Calculated properties

According to r²SCAN, SrAu$_{5}$Zn (I-4m2, #119) has a states at Fermi level with spin-orbit coupling of 0.33 per eV per atom.